Computed values

compound & symmetry & system & theory & remark & result \\
\hline
Ga-substituted ZnSe (F-43m, 3.12% Ga occupancy on the Zn site, 6.9×10²⁰ cm⁻³) & - & periodic dopants in charge state q = 0, undoped lattice parameters from r2SCAN, w/o SOC & r2SCAN & not checked against measurements; its carriers are neither clearly free nor bound & mean energy of the minority-spin Ga s level in the conduction band (above the valence band edge) 2.55 eV; bottom of the minority-spin Ga s level in the conduction band (above the valence band edge) 2.43 eV; top of the minority-spin Ga s level in the conduction band (above the valence band edge) 2.60 eV; filling of the minority-spin Ga s level in the conduction band 0.0 %; share on Ga of the minority-spin Ga s level in the conduction band 34 % \\
α-quartz silicon dioxide & P3$_2$21 & complex of C substituting for Si and the H interstitial, total magnetization (μB): 1 for q = 0, 0 for q = -1, metastable minimum for q = 0 & r2SCAN & one charge is never the lowest (negative U); this method missed its lab check & transition level above valence band (0/-1) 3.73 eV; transition level below conduction band (0/-1) 2.87 eV \\
regular Si atom (as a self-trapping site) near the interface of amorphous HfO2 on amorphous SiO2 & - & 2.2 Å from interface 1 in a-SiO$_2$, coordinated by 4 O & TASK & one site in one model; a metastable level in HSE06; the same calculation in HSE06 missed its lab check & transition level above valence band of amorphous HfO2 (-1/-2) 5.22 eV \\
thermal atomic layer deposition of iridium on the Ir(111) surface from Ir(Me-amd)(CO)$_2$ and (CH$_3$)$_3$CNH$_2$ & - & doses: 10 Pa for 2 s then 100 Pa for 10 s, with 5 s purges, Me-amd: N,N'-dimethylacetamidinate & a mean-field microkinetic model on RPBE//rev-vdW-DF2 (worse than guessing on published processes) & this model missed its lab check; the model has no sink for the precursor's carbon, so any that stays limits growth; no growth of Ir, with solid C favoured; that may be false, as this functional puts deposition too far uphill & net Ir growth per cycle (100 °C) 0.0081 atoms/nm² \\
CH3N(CH3)CH2CH2NCH2 adsorbed on Co/Si-terminated CoSi2(110) & - & - & optB88-vdW//rev-vdW-DF2 & the same calculation in rev-vdW-DF2 missed its lab check on binding energies & harmonic free energy of adsorption at 10 Pa (200 °C) -1.06 eV; harmonic free energy of adsorption at 10 Pa (300 °C) -0.74 eV; harmonic free energy of adsorption at 10 Pa (400 °C) -0.41 eV \\
N solute at the Σ19 (116)/[1$\bar{1}$0] symmetrical tilt grain boundary of bcc W & - & lowest-energy site, one solute atom per 0.62 nm² & r2SCAN & - & shortest N-W distance from the solute 2.05 Å; Bader charge of the N solute -1.53 e; Voronoi volume of the N solute 11.9 Å³ \\
fluorine-passivated Si(100)-2×1 surface with a single F on every dimer atom & - & F atom (in F4S, which has no bond to the surface; bonded to S; F-S 1.75 Å; one of 2 alike) of reacted SF6 (split into F4S (with no bond to the surface) and 2 × F (on Si)), surface coverage 0.85 nm⁻² & HSE06 ΔSCF on r²SCAN+rVV10 geometries & not checked against measurements; other products may be lower & core-level F 1s binding-energy shift (relative to F bonded to S in gaseous SF6) -3.86 eV \\
Na substituted at the Ta position in non-crystalline Ru$_{37}$Ta$_{37}$N$_{26}$ & - & mean value over the sites sampled & PBEsol on r²SCAN geometries & not checked against measurements; a learned potential made the glass; only 1 site gave a value; sites were chosen for an easy hop of the host's atom & binding energy to a neighbouring Ta vacancy (positive if they attract) -0.15 eV; activation energy of the vacancy hop relative to Ta's own (barrier difference less binding) -0.71 eV \\
amorphous In-Zn-O with In:Zn = 1:2 & - & O atom (neighbours Zn at 1.90 Å (which has 5 O), Zn at 1.99 Å (5 O), In at 2.12 Å (6 O), In at 2.27 Å (5 O)), sample 7, generated by quenching, no defect introduced, smeared by 1 eV, energy axis anchored to the peak position measured for ZnO & r²SCAN with half a core hole & not checked against measurements; a learned potential made the glass & peak cross-section of the O K-edge absorption (1st of 4 peaks) 0.99 Mb; peak cross-section of the O K-edge absorption (2nd of 4 peaks) 1.04 Mb; peak cross-section of the O K-edge absorption (3rd of 4 peaks) 0.62 Mb; peak cross-section of the O K-edge absorption (4th of 4 peaks) 0.52 Mb \\
bare Pt(111) surface & - & C atom (in C2H5Al; bonded to 2 H, C and Al) of reacted AlEt3 (split into C2H5Al (on Pt) and 2 × C2H5 (on Pt)), surface coverage 0.94 nm⁻² & PBEsol ΔSCF on r²SCAN+rVV10 geometries & not checked against measurements; other products may be lower & core-level C 1s binding-energy shift (relative to C bonded to 2 H, C and Al in gaseous AlEt3, after adding the adsorbate-free surface's work function) -0.19 eV \\
iridium interstitial in amorphous GeSe & - & in charge state 0, mean value across supercells & r2SCAN & a learned potential made the glass; charge or spin leaves the guest in some cells & Bader charge of Ir (at the start of migration) -0.43 e; net spin moment (at the start of migration) 1 μB; distance from Ir to its nearest atom (at the start of migration) 2.38 Å; strain energy of the glass (at the start of migration) 2.16 eV \\
amorphous Ti$_{36}$Al$_{54}$O$_{10}$ (a-Ti$_{36}$Al$_{54}$O$_{10}$) & - & liquid-quenched & PBEsol & a learned potential made the glass & shortest distance from O to the nearest O 2.38 Å; shortest distance from O to the nearest Ti 1.88 Å; shortest distance from O to the nearest Al 1.79 Å; shortest distance from Ti to the nearest Ti 2.59 Å; shortest distance from Ti to the nearest Al 2.51 Å; shortest distance from Al to the nearest Al 2.48 Å \\
Ga$_2$O$_3$ (amorphous) & - & reaction Ga-O + NH3 → Ga-NH2 + H-O of one molecule with one Ga-O bond, one site selected for a low-lying transition state and product, d(Ga–O) = 1.79 Å, ∠Ga–O–Ga = 103°, attacked Ga with 4 O neighbors, leaving O with 2 Ga & r²SCAN+rVV10 & this method missed its lab check on reaction energies; a learned potential made the glass; other bonds change too; the search is unsure in glasses with a metal; the attacked bond doesn't fully break; includes a lasting rearrangement of the glass & reaction energy (from the free gas and the empty glass, negative if favourable) -1.18 eV \\
Al$_3$Ni$_2$ & P$\bar{3}$m1 & Cl interstitial, p(Cl$_2$) = 1 bar, compound formation neglected & RPBE on rescaled r²SCAN geometries & not checked against measurements; the lowest interstitial has a host atom off its site, which may take a high barrier to reach; in the undisturbed crystal it would dissolve less, bind to vacancies much more strongly and perhaps move faster & log10 of the solubility in Cl atoms per host atom (100 °C) -31.9; log10 of the solubility in Cl atoms per host atom (400 °C) -19.4; log10 of the solubility in Cl atoms per host atom (800 °C) -13.5 \\
I-substituted CdTe (F-43m, 3.12% I occupancy on the Te site, 4.5×10²⁰ cm⁻³) & - & ordered neutral dopants, r2SCAN+rVV10 lattice parameters of the pristine host, spin-orbit coupling neglected & HSE06 on r²SCAN geometries & this method missed its lab check & rise of the absorption edge (undoped host with as many electrons in rigid bands) 1.142 eV; optical effective mass (undoped host with as many electrons in rigid bands) 0.342 m_e; unscreened plasma energy (undoped host with as many electrons in rigid bands) 1.35 eV \\
a single C adatom on Ni(100) & - & - & r²SCAN+rVV10 & not checked against measurements & adsorption energy from the free atom (negative if bound) -8.022 eV \\
Fe_5 cluster on the clean AlN(10$\bar{1}$0) surface & - & unreacted on the surface & rev-vdW-DF2 & the same calculation in r2SCAN+rVV10 missed its lab check & energy of the heaped or upright form less the flat-lying form 0.59 eV \\
Au/Ag(111) (single adatom, 1.5% biaxial tensile strain) & - & - & r²SCAN+rVV10 & - & distance to the nearest Ag atom (at the easiest hop's saddle) 2.63 Å; height above the clean surface's outermost atom (at the easiest hop's saddle) 2.00 Å; Bader charge (at the easiest hop's saddle) -0.33 e; magnitude of its Hirshfeld spin moment (at the easiest hop's saddle) 0.00 μB \\
H$_3$O⁺-mediated W–O bond hydrolysis in WO$_2$(OH)–OWO$_2$OH (WO$_3$ cluster model) in aqueous solution & - & extra explicit H2O: 6, etchant: 1 mol/L, reaction type: hydrolysis & PBE0-D3(BJ)/SMD//B3LYP-D4 & this method missed its lab check; the change with temperature is unreliable; the metal has fewer neighbors than in many solids, so may react far more easily than its film; the metal may hold too few waters; ωB97M-V's barriers on metals are below measured ones; forms with a further bridge, which can be much lower, were left out & log10 of the Eyring rate per bond in s⁻¹ (80 °C, 1 mol/L of etchant) 5.4; log10 of the Eyring rate per bond in s⁻¹ (160 °C, 1 mol/L of etchant) 6.8 \\
one adsorbed S atom on an Al(110) substrate & - & - & transition-state theory on RPBE with r²SCAN+rVV10's prefactor & the same calculation in r2SCAN+rVV10 missed its lab check on barriers & rate per path of hopping in the easiest direction (25 °C) 1.6e+06 s⁻¹; rate per path of hopping in the easiest direction (100 °C) 3e+07 s⁻¹; rate per path of hopping in the easiest direction (250 °C) 8.8e+08 s⁻¹; rate per path of hopping in the easiest direction (400 °C) 5.7e+09 s⁻¹ \\
substitutional Ta at the Al site of the Σ5 (310)[001] symmetric tilt grain boundary in CsCl-type RhAl & - & solute coverage of one atom per 0.84 nm² & PBEsol & not checked against measurements & Rice-Wang change in the work of separation per solute atom (negative if embrittling) (solute left where the cleavage finds it) 0.49 eV \\
CoSi & P213 & B20 structure, in tension along [111], other stresses relaxed & r2SCAN & - & true tensile stress (at 30% tensile strain) 32.2 GPa \\
bare Cu(111) surface & - & Al atom (bonded to C, and to 3 Cu of the surface) of intact adsorbed AlMe, surface coverage 1.14 nm⁻² & PBEsol ΔSCF on r²SCAN+rVV10 geometries & its lab check passed, but had no case like this; its calibration, in a metal, may not carry over & core-level Al 2p3/2 binding energy (from the Fermi level, calibrated to one measured line) 72.84 eV \\
amorphous In-Zn-O with In:Zn = 2:1 & - & In atom (bonded to 6 O at 2.12 to 2.22 Å), sample 4, generated by quenching, no defect introduced & HSE06 on r²SCAN geometries & such values missed their lab check, which had only other elements; a learned potential made the glass & quadrupole coupling C_Q of ¹¹⁵In 153 MHz \\